DFT results

1. Cd₂SeTe (space group Pmmn, no. 59): r2SCAN meta-GGA formation energy from the elements -0.5 eV per atom
2. Al₃GaSb₃As (space group Pm, no. 6): DFT-LDA formation energy from the elements -0.2 eV per atom
3. ScInN₂ (scandium indium nitride) (space group P4mm, no. 99): r2SCAN meta-GGA formation energy from the elements -1.0 eV per atom
4. InGa₂Ge (indium gallium germanide) (space group R3̄m, no. 166): mBEEF formation energy from the elements 0.2 eV per atom
5. B2PSb (space group C2/m): r2SCAN meta-GGA formation energy from the elements 0.9 eV per atom
6. intermetallic In₂ZrTi (space group P4mm, no. 99): rev-vdW-DF2 formation energy from the elements 0.0 eV per atom
7. V₅Si (vanadium silicide) (space group R3̄m, no. 166): RPA@PBEsol (remark: doubtful: it includes the strain energy of another functional's geometry) formation energy from the elements -0.1 eV per atom
8. YSbS₃ (space group P2₁/m, no. 11): r2SCAN meta-GGA formation energy from the elements -1.3 eV per atom
9. B₃PAsSb (space group Imm2, no. 44): r2SCAN meta-GGA formation energy from the elements 0.0 eV per atom
10. intermetallic Ni₄Mn₃Cu (space group Fmm2, no. 42): r2SCAN meta-GGA formation energy from the elements -0.1 eV per atom
11. sodium hydrogen selenide (space group P2₁/m, no. 11): DFT-LDA formation energy from the elements -0.6 eV per atom [lab value: NaHSe (II, R-3m): formation enthalpy -27.8 kcal/mol]
12. Ga₅AlN₆ (gallium aluminum nitride) (space group P31m, no. 157): AM05 (remark: doubtful: it includes the strain energy of another functional's geometry) formation energy from the elements -0.8 eV per atom
13. NbW₂MoSi₈ (niobium tungsten molybdenum silicide) (space group Cmmm, no. 65): optB86b-vdW formation energy from the elements -0.4 eV per atom
14. intermetallic Ti₂MoSn (space group Ama2, no. 40): AM05 (remark: doubtful: it includes the strain energy of another functional's geometry) formation energy from the elements -0.3 eV per atom
15. intermetallic LaIn₂ (space group Fd3̄m, no. 227): HSE06 hybrid DFT formation energy from the elements -0.6 eV per atom
16. intermetallic SrAu₃Ga₂ (space group P6/mmm, no. 191): optB86b-vdW formation energy from the elements -0.5 eV per atom
17. wurtzite-derived Zn₂PN₃: vdW-DF3-opt1 formation energy from the elements -0.5 eV per atom
18. Y₄AsN₃ (space group Pm3̄m, no. 221): vdW-DF2 formation energy from the elements -1.4 eV per atom
19. L12 Rh₃Ta: rVV10 formation energy from the elements -0.6 eV per atom
20. Y₄Ga₂O (yttrium gallium oxide) (space group I4/mmm, no. 139): OFR2 (remark: doubtful: it includes the strain energy of another functional's geometry) formation energy from the elements -1.3 eV per atom
21. SiTeS (space group Ima2, no. 46): RPA@r2SCAN formation energy from the elements -0.4 eV per atom
22. intermetallic W₂Co₆AlCu₃ (space group I4mm, no. 107): HSE06 hybrid DFT (remark: doubtful: the cell isn't fully relaxed) formation energy from the elements 0.0 eV per atom
23. TlK₂AsF₆ (space group R3, no. 146): r2SCAN meta-GGA formation energy from the elements -2.5 eV per atom
24. MgSrNI (space group P6̄m2, no. 187): DFT (PBEsol) formation energy from the elements -1.0 eV per atom